| formula | symmetry | case | method | remark | result |
|---|---|---|---|---|---|
| SiO₂ (amorphous, F coverage 4.1 nm⁻²) | - | etch step (*O)2SiF2 + CF3(g) → (*O)SiF2• + *OCF3 (CF3• breaking the Si-O back bond, from the O side), initial-state bond distances from one Si at the site: 1.56 and 1.58 Å to F, 1.60 and 1.61 Å to O, with the 1.61 Å bond breaking, surface cell of 1.45 nm² | RPBE//r2SCAN+rVV10 | r2SCAN+rVV10 missed its lab check on barriers; a lower path may exist; one patch of a glass that a learned potential made; one site of one small amorphous model; semilocal DFT tends to lower or remove radicals' barriers; the surface is metastable, as it has a lower form | activation energy Ea with respect to the adsorbed reactant state 2.16 eV; E(TS) − E(separated reactants) 2.54 eV; reverse activation energy 0.25 eV; overall activation energy (maximum energy increase from any state to any subsequent state) 2.54 eV |
| beta-Ga2O3 | C2/m | Br on O's site, threefold (two octahedral Ga neighbors) O site, charge +1, no free-carrier scattering, 1e20 defects/cm³, averaged over directions | PBEsol (partly with r2SCAN force constants) + T-matrix and Boltzmann transport | the same calculation in r2SCAN missed its lab check on dopants that give free carriers; the defect's scattering is probably a little low; probably a little high, from the phonon mesh | lattice thermal conductivity reduction at 300 K 19 %; 300 K thermal resistivity rise due to defects 13 m K/kW |